Computed values

[HSE06 hybrid DFT] diamond-cubic germanium, Co_i (remark: this charge state isn't settled): distance from the Co atom to its nearest neighbour, Ge (charge +1) = 2.47 Å